First-principles data

Crystal	Space group	Case	Method	E_RPBE(compound) − E_RPBE(competing-phase mixture) [meV per atom]
CoTi2O5	Cmcm	compare: mixture	RPBE against the same mixture relaxed again	-25
211 MAX phase Zr2AlC	-	compare: mixture	RPBE against the same mixture relaxed again	15